We ran DFT-r2SCAN on a neutral Cu vacancy (V_Cu) in Cu1 Ni4 P3 Y2 (space group P-4m2) (supercell of 40 atoms) and found that its mean radial displacement of the defect's first coordination shell (positive outward) is -0.245 Å and its maximum atomic displacement in the host lattice is 0.246 Å.

When CuZnP2O7 (space group C2/c) is calculated with DFT-r2SCAN, the E_form is -2.04 eV per atom.

We ran HISS on CrCo3 (space group Pm-3m) (remark: doubtful: the cell isn't fully relaxed) and found that its net magnetization is 2.24 μ_B/atom.

We ran DFT-HSE06 on Al2 La3 Sn2 (space group Immm) (remark: doubtful: it includes the strain energy of another functional's geometry) and found that its E_form is -0.79 eV per atom.

We ran DFT (LDA) on the (010) surface of LiO3 (space group Imm2) (12.4 Å film) and found that its work function φ is 6.64 eV.

We ran DFT-HSE06 on the (101) surface of TaMo3 (space group P4/nmm) (9.2 Å film) and found that its calculated E_gap is 0.00 eV.

When a (010) slab of Ga5 Ni1 Sc6 (space group Cmmm) (film thickness 6.9 Å) is calculated with DFT (LDA), the density of states N(E) averaged over approximately E_F ± 0.2 eV is 0.945 states/eV per atom.

When a (010) slab of ordered Si0.5Ge0.5 (space group Cm) (H-passivated thin film, t = 7.9 Å) is calculated with rev-vdW-DF2, the calculated minimum direct band gap is 1.164 eV.

We ran DFT-PBEsol on a (10-10) slab of Ca3 Ga1 In2 Mg3 (space group P-62m) (film thickness 13.7 Å) and found that its work function φ is 3.21 eV.

We ran DFT-r2SCAN on As1 Hf6 Mn1 P1 (space group P-6) (remark: doubtful: it includes the strain energy of another functional's geometry) and found that its alloy formation enthalpy from the P-62m parent compounds Hf6MnAs2 and Hf6MnP2 is -1.248 meV/atom.

We ran DFT (LDA) on neutral interstitial Li (Li_i) in F6 Ga1 Li1 Tl2 (space group P-3m1) (30-atom host supercell, chemical potentials taken from the elemental phases) (remark: doubtful: it includes the strain energy of another functional's geometry) and found that its energy of formation is -0.42 eV.

When W-site Cd (Cd_W) in triclinic copper(II) tungstate (space group P-1) (1 out of 4) is calculated with revM11 (remark: not the ground state; doubtful), the calculated largest energy gap near the Fermi level is 6.479 eV. Experiment gives undoped CuWO4 (P-1) a band gap of 2.3 eV.

When a neutral Al vacancy (V_Al) (site 1 of 3) in Al3 Co1 Ni3 Pt1 (space group Pm) (supercell of 24 atoms) is calculated with DFT-r2SCAN, the density of states N(E) averaged over approximately E_F ± 0.4 eV is 0.685 states/eV per atom.

We ran DFT-PBEsol on the (100) surface of YBO2Se (space group Cmc21) (11.2 Å film) and found that its surface energy is 0.43 J/m².

We ran r2SCAN+rVV10 on a neutral Sc vacancy (V_Sc) in Cr1 O4 Sc1 Zn1 (space group Imma) (28-atom host supercell, chemical potentials taken from the elemental phases) and found that its energy of formation is 10.47 eV.

When Ir-site Cu (Cu_Ir) in Ca6 Ir1 Sr2 (space group Fm-3m) (1 out of 4) is calculated with DFT-PBEsol, the density of states N(E) averaged over approximately E_F ± 0.4 eV is 0.926 states/eV per atom.

We ran DFT-PBEsol on Sb-site Se (Se_Sb) in Li1 Mn1 Sb1 (space group P4/nmm) (1 out of 8) (remark: doubtful) and found that its net spin magnetic moment per cell is 0.000 μ_B and its maximum site-projected spin moment is 3.738 μ_B.

We ran DFT-r2SCAN on a neutral Au-on-Sc antisite (Au_Sc) (next to 8 Au) in Au3 Pt1 Sc4 (space group Pmmm) (supercell of 32 atoms) and found that its mean radial displacement of the defect's first coordination shell (positive outward) is 0.294 Å and its maximum atomic displacement in the host lattice is 0.407 Å.

We ran DFT-r2SCAN on the (11-20) surface of In5NP2Sb2 (space group R3m) (6.3 Å film) (remark: doubtful: the cells may differ in a second way, such as a distortion that only some of them made, so their differences needn't come from the stated change) and found that its surface energy is 0.43 J/m².

We ran DFT (LDA) on a (100) slab of Nb1 Pd4 (space group I4/m) (film thickness 12.5 Å) and found that its density of states N(E) averaged over approximately E_F ± 0.2 eV is 0.671 states/eV per atom.

When a neutral S vacancy (V_S) (site 2 of 4) in As1 Au1 S4 (space group P-1) (supercell of 36 atoms) is calculated with r2SCAN+D3(BJ), the calculated largest energy gap near the Fermi level is 0.989 eV and the calculated energy gap between occupied and unoccupied states is 0.989 eV.

When a (110) slab of Al1 Mn2 Mo1 (space group P4/mmm) (film thickness 4.2 Å) is calculated with DFT-r2SCAN (remark: doubtful), the density of states N(E) averaged over approximately E_F ± 0.2 eV is 0.638 states/eV per atom, the spin polarisation of the electronic states near the Fermi level is -30.71 % and the maximum site-projected spin moment is 3.627 μ_B.

We ran r2SCAN+SOC on a (110) slab of Rh1 Ru1 V1 Zn1 (space group F-43m) (film thickness 6.3 Å) and found that its work function φ is 4.70 eV.

We ran DFT-PBEsol on a (10-10) slab of iridium trifluoride (space group R-3c) (film thickness 7.1 Å) and found that its surface energy is 1.45 J/m².